Computed values

compound  space group  case  method  ΔEf [eV]
cubic PtPdNi4  F-43m, No. 216  neutral V_Ni center, 24-atom cell, from the pure elements  PET-OMat-S (machine-learned potential)  0.62